Calculations on the band of the Si-O stretch of OH bonded to Si (mixed with the bend of OH bonded to Si; motion of the slab's own bonds; 6 modes per cell) at the reacting site before the step O-H* + SiMe3(OMe) → O-SiMe2(OMe)* + CH4 on α-cristobalite SiO2(101) with 4.9 single silanols per nm² (1.6 nm² cell) with DFT-PBEsol (remark: not checked against measurements; rough, from few k-points) yield an infrared intensity (per cell, summed over both in-plane directions) of 790 km/mol.